Simulation summary

RPA@r²SCAN gives tetragonal Al$_2$Ir$_2$LaB in P4/mmm a formation energy per atom of -0.69 eV atom⁻¹. HSE06 gives rhombohedral Ga$_7$P$_2$N$_2$Sb$_3$ in R3m a formation energy per atom of -0.01 eV atom⁻¹. PET-MAD-S 1.6 (machine-learned potential) gives trigonal SnPbCdSe$_3$ in P3m1 a formation energy per atom of -0.58 eV atom⁻¹. r2SCAN gives rhombohedral boron subphosphide (B$_6$P) in R-3m a formation energy per atom of -0.33 eV atom⁻¹. Experimentally, it has a formation enthalpy of -129.7 kJ/mol (298 K, from white phosphorus; uncertainty up to 25 kcal/mol; assumed Debye temperature used, vapour equilibrium). r2SCAN gives hexagonal SnNi$_2$Zr in P6$_3$/mmc a formation energy per atom of -0.53 eV atom⁻¹. HSE06 predicts that VMoSe4 in P-6m2 (remark: doubtful: it includes the strain energy of another functional's geometry) has a formation energy per atom of -0.81 eV atom⁻¹. SevenNet-0 (machine-learned potential) predicts that cubic SnSrCl$_6$ in Fm-3m has a formation energy per atom of -1.54 eV atom⁻¹. r2SCAN gives monoclinic ScRhBr$_6$ in C2 (remark: doubtful: it includes the strain energy of another functional's geometry) a formation energy per atom of -1.40 eV atom⁻¹. optPBE-vdW gives LiZnP in P63mc a formation energy per atom of -0.55 eV atom⁻¹. WC predicts that orthorhombic ZnCsI$_3$ in Cmc2$_1$ (remark: doubtful: it includes the strain energy of another functional's geometry) has a formation energy per atom of -1.16 eV atom⁻¹. PBEsol predicts that V4GaAlN2 in P-6m2 has a formation energy per atom of -0.90 eV atom⁻¹. SG4 predicts that monoclinic AlSeF in C2/m (remark: doubtful: it includes the strain energy of another functional's geometry) has a formation energy per atom of -1.82 eV atom⁻¹.